Calculated properties

Pb₆C₅Ge (P3m1) was studied in r²SCAN (remark: doubtful: it includes the strain energy of another functional's geometry), where its formation enthalpy equals 1.25 eV/atom. Within r²SCAN, HfNb3 (P-6m2) is found to have a formation enthalpy of 0.30 eV/atom. Al3As2Sb (Pm) was studied in AM05 (remark: doubtful: it includes the strain energy of another functional's geometry), where its formation enthalpy equals -0.29 eV/atom. Within PBEsol, copper(I) tetrathiophosphate (Pmn2₁) is found to have a formation enthalpy of -0.33 eV/atom. GeSi2N4 (I-42d) was studied in PBE, where its formation enthalpy equals -0.62 eV/atom. Within PBEsol, palladium monoselenide (Fm3̄m) is found to have a formation enthalpy of -0.23 eV/atom. Within r2SCAN+rVV10, SnTiCaBaO₆ (I4̄) (remark: doubtful: it includes the strain energy of another functional's geometry) is found to have a formation enthalpy of -3.02 eV/atom. Within LAK, Pb₄Sb₂O (I4/mmm) (remark: doubtful: it includes the strain energy of another functional's geometry) is found to have a formation enthalpy of -0.28 eV/atom. PtTiRb₄Br₁₂ (P3̄m1) was studied in SevenNet-0 (machine-learned potential), where its formation enthalpy equals -1.36 eV/atom. Within r²SCAN, HgZnGa4S8 (C2) (remark: doubtful: it includes the strain energy of another functional's geometry) is found to have a formation enthalpy of -0.79 eV/atom. Within PBE, ilmenite-type zinc metasilicate is found to have a formation enthalpy of -2.13 eV/atom. Experiment gives ZnSiO3 (phase not stated) a formation enthalpy of -1232 kJ/mol (298 K). Within r²SCAN, Ge₅SSe₂Te₂ (P1) is found to have a formation enthalpy of -0.10 eV/atom.